Calculated properties

Na2CoF4 (Pbam) / r2SCAN+U / average on-site plus induced spin moment μ_s per Co 3 Bohr magnetons
EuIrAl4Si2 (P4/mmm) / r2SCAN+U / average on-site plus induced spin moment μ_s per Eu 6.97 Bohr magnetons
Ca4MgRu (C2/c) / DFT (r2SCAN) / average on-site plus induced spin moment μ_s per Ru 0.75 Bohr magnetons
HfVAl2 (P4/mmm) / DFT (r2SCAN) / average on-site plus induced spin moment μ_s per V 1.38 Bohr magnetons
CrAsTe (P213) / DFT (r2SCAN) / average on-site plus induced spin moment μ_s per Cr 3 Bohr magnetons
MnFeO(BO3) (Pnma) / r2SCAN+U / average on-site plus induced spin moment μ_s per Mn 5 Bohr magnetons / average on-site plus induced spin moment μ_s per Fe 5 Bohr magnetons
K4IrO4 (C2/m) / DFT (r2SCAN) / average on-site plus induced spin moment μ_s per Ir 3 Bohr magnetons
ScCoIn (Cmcm) / DFT (r2SCAN) / average on-site plus induced spin moment μ_s per Co 1.18 Bohr magnetons
Y3RuO7 (C2221) / DFT (r2SCAN) / average on-site plus induced spin moment μ_s per Ru 3 Bohr magnetons
Gd3Ga5O12 garnet / DFT (r2SCAN) / average on-site plus induced spin moment μ_s per Gd 7 Bohr magnetons
MgCrN2 (P63/mmc) / DFT (r2SCAN) (remark: With all its spins parallel, the crystal lies 33 meV per spin above this order in r2SCAN, which is far less than in the model. So its spins don't follow the model, and none of these values can be relied on) / average on-site plus induced spin moment μ_s per Cr 0.55 Bohr magnetons
(VO)2(SeO3)2·5H2O (C2/c) / r2SCAN+U+rVV10 / average on-site plus induced spin moment μ_s per V 1 Bohr magnetons
VTe4 (P4/mcc) / DFT (r2SCAN) / average on-site plus induced spin moment μ_s per V 1.43 Bohr magnetons
Tl2MnSnF6 (R-3) / r2SCAN+U / average on-site plus induced spin moment μ_s per Mn 5 Bohr magnetons
EuGa2Se2S2 (Cccm) / r2SCAN+U / average on-site plus induced spin moment μ_s per Eu 6.98 Bohr magnetons
Pb2EuI6 (R-3m) / r2SCAN+U / average on-site plus induced spin moment μ_s per Eu 6.96 Bohr magnetons